First-principles data

With r²SCAN, we obtain for manganese interstitial at the Lomer edge dislocation in Si in Fd-3m, cubic (Burgers vector 1/2⟨110⟩, line along ⟨110⟩, glide plane (001), core structure: 5/7 ring, one defect per 15.4 Å of line) (remark: this method missed its lab check; may be much too strong, as the cell's other dislocations add to the shear; the crystal between the cell's cores is strongly sheared) a dislocation binding energy for a Fermi level 0.21 eV above the valence band maximum, positive if attractive of 0.47 eV and a dislocation binding energy for a Fermi level 0.54 eV above the valence band maximum, positive if attractive of 0.67 eV.

With G0W0@ωB97X-D3(BJ)//ωB97X-D3(BJ), we obtain for gaseous RhOBr (name: bromooxorhodium) (remark: not checked against measurements) a vertical ionization energy from occupied level 19 (counted from the HOMO, degenerate levels as one) of 30.3 eV.

Calculations on gaseous MoBr2(CO) (name: dibromo(carbonyl)molybdenum) with binary-encounter-Bethe (BEB) theory on G0W0 levels//ωB97X-D3(BJ) (remark: not checked against measurements) yield a k_ion (Maxwellian electrons, kBT = 2 eV) of 7.6e-16 m³/s, a k_ion (Maxwellian electrons, kBT = 3 eV) of 5.5e-15 m³/s, a k_ion (Maxwellian electrons, kBT = 5 eV) of 3.1e-14 m³/s and a k_ion (Maxwellian electrons, kBT = 10 eV) of 1.4e-13 m³/s.

With r²SCAN, we obtain for an O atom (bonded to 2 Ga and 2 Zn; 2.60 Å from the defect) at an O vacancy with one H 3.9 Å away (charge +1; as H on metal; the missing O was bonded to 3 Ga; the metals nearest to the vacant site are Ga at 1.8 Å, Ga at 2.1 Å, Ga at 2.4 Å, Ga at 2.9 Å and Ga at 3.2 Å) in amorphous Ga-Zn-O with Ga:Zn = 5:1 (remark: not checked against measurements; a learned potential made the glass; without the cell's charged background, about 0.2 eV higher per unit of positive charge; with the core hole its sign may differ) an initial-state contribution to the O 1s binding energy shift from the average over O atoms in the defect-free film of 0.78 eV and an initial-state contribution to the O 1s binding energy shift, referenced to the same atom with no defect present of 0.38 eV.